First-principles data

| Formula | Space group | Case | measured | Functional | Remark | E_form [eV atom⁻¹] |
|---|---|---|---|---|---|---|
| Pb3CdZnSe5 | No. 8 | - | - | LAK | doubtful: it includes the strain energy of another functional's geometry | -0.64 |
| WZ AlAs | - | - | AlAs (F-43m): formation enthalpy = -116.32 kJ/mol (298.15 K) | GGA-PBE | - | -0.49 |
| AlScO3 | No. 155 | - | - | PW91 | - | -3.40 |
| TiMoP2 | No. 44 | - | - | GGA-PBEsol | - | -1.01 |
| K2AlInTe4 | I-42m | - | - | PBEsol+D3(BJ) | - | -0.72 |
| TiB | No. 62 | - | formation enthalpy = -160 kJ/mol (298 K) | GGA-PBE | doubtful: it includes the strain energy of another functional's geometry | -0.82 |
| Rb4IrCuC4 | No. 164 | - | - | GGA-PBE | doubtful: it includes the strain energy of another functional's geometry | 0.15 |
| MgCd4ZnSe3S3 | No. 6 | - | - | MACE-MPA-0 (machine-learned potential) | - | -0.76 |
| Ag3PS4 | Pmn21 | - | - | GGA-PBEsol | - | -0.20 |
| Cd5HgS3Te3 | Pm | - | - | PBE+rVV10L | doubtful: it includes the strain energy of another functional's geometry | -0.42 |
| InGa3AlAs5 | No. 8 | - | - | GGA-PBE | - | -0.34 |
| Sn3Ge6SeS5Te3 | No. 157 | - | - | DFT-LDA | doubtful: it includes the strain energy of another functional's geometry | -0.25 |
| vacancy-ordered double perovskite Rb2TiCl6 | - | - | formation enthalpy = -1767 kJ/mol | DFT-LDA | doubtful: it includes the strain energy of another functional's geometry | -2.09 |
| InCu3O2 | No. 166 | - | - | GGA-PBE | doubtful | -0.46 |
| SnGe | No. 166 | - | - | GGA-PBE | - | 0.02 |
| LiGaS2 | No. 122 | - | - | MS2 | doubtful: it includes the strain energy of another functional's geometry | -1.12 |
| CdHgBe2S4 | P3m1 | - | - | PBE+D3(BJ) | doubtful: it includes the strain energy of another functional's geometry | -0.63 |
| Sn2Ge2S4Te3Se | - | sheet | - | PET-OMat-S (machine-learned potential) | - | -0.11 |
| Bi2Sb2SeTe5 | No. 8 | - | - | SevenNet-l3i5+D3(BJ) (machine-learned potential) | - | -0.21 |
| PtNiGe2 | No. 26 | - | - | GGA-PBE | - | -0.39 |
| Ge2BiSbSe5 | Cm | - | - | PET-MAD-S 1.6 (machine-learned potential) | - | -0.23 |
| Ta5Nb2C7 | No. 12 | - | - | GGA-PBEsol | - | -0.67 |
| Ta2NbGe6 | C222 | - | - | DFT-LDA | doubtful: it includes the strain energy of another functional's geometry | -0.36 |
| Cd3HgCl5Br3 | No. 8 | 2D slab, thickness 1 layer | - | MACE-MPA-0+D3(BJ) (machine-learned potential) | - | -1.05 |
| W2Se3Te | No. 26 | 2D slab, thickness 1 layer | - | DFT-LDA | doubtful: it includes the strain energy of another functional's geometry | -0.40 |
| Pd2Pt2Si3Ge | No. 6 | - | - | LAK | doubtful: it includes the strain energy of another functional's geometry | -0.41 |
| Cs2HfS3 | P21/m | - | - | PET-MAD-S 1.6 (machine-learned potential) | - | -1.70 |
| InGa4P5 | R3m | - | - | GGA-PBEsol | - | -0.34 |
| InGaScAlO6 | Cm | - | - | GGA-PBE | doubtful: it includes the strain energy of another functional's geometry | -2.42 |
| Al4P3Sb | No. 8 | - | - | GGA-PBE | - | -0.46 |
| LiGaTe2 | No. 160 | - | - | GGA-PBEsol | - | -0.49 |
| TaNbN | No. 129 | - | - | GGA-PBE | - | -0.70 |